Simulation summary

Calculations on a (110) film of MgSc3Pd2 (about 12 Å thick, with Zn for the outermost Mg) with DFT-r2SCAN yield a density of states within about 0.2 eV of the Fermi energy of 0.791 states/eV per atom. With sX-LDA, we obtain for rhombohedral TiSiC₂(11-20) (space group R3m, no. 160) (film thickness 6.3 Å) (remark: doubtful: the cells may differ in a second way, such as a distortion that only some of them made, so their differences needn't come from the stated change) a calculated direct gap Eg,dir of 0.865 eV. With r²SCAN+D3(BJ), we obtain for monoclinic Ga₂Se₅ (space group C2/m, no. 12) an average electron effective mass of 0.23 mₑ. Calculations on Zn5In2Te4Se4 (space group C2) with PET-OMAD-S+D3(BJ) (machine-learned potential) yield a polycrystalline shear wave velocity of 1.913 km s⁻¹ and a Debye temperature from elastic constants of 214.5 K. With DFT-r2SCAN, we obtain for tetragonal VIr(1 0 1) (film thickness 13.1 Å) a surface energy γ of 2.4 J m-2. With DFT-PBEsol, we obtain for Ba2Pd3In (space group R-3m) a density of states within about 0.4 eV of the Fermi energy of 0.572 states/eV per atom. Calculations on trigonal La₃Bi₂Te(11-20) (space group P-3m1, no. 164) (film thickness 4.6 Å) with r²SCAN+rVV10 yield a density of states within about 0.2 eV of the Fermi energy of 0.541 states/eV per atom. Calculations on the (100) surface of K5H4F (space group Immm) (7.8 Å film) with DFT-PBEsol yield a surface energy γ of 0.3 J m-2. With DFT-r2SCAN, we obtain for tetragonal CaMgYZn(1 1 0) (space group P4mm, no. 99) (film thickness 12.6 Å) a surface energy γ of 0.9 J m-2. With DFT-r2SCAN, we obtain for orthorhombic MnGaAlO₄ (space group Cmcm, no. 63) (remark: not the ground state) a unit-cell parameter a of 5.841 Å, a unit-cell edge length b of 8.868 Å and a cell length c of 6.063 Å. With HSE12s, we obtain for orthorhombic Sc₄ZrN₅(0 1 0) (space group Immm, no. 71) (film thickness 6.7 Å) a calculated band-gap energy of 0.0 eV. Calculations on orthorhombic MgRh₂Si(0 0 1) (space group Cmcm, no. 63) (film thickness 7.0 Å) with HISS yield a calculated band-gap energy of 0.0 eV.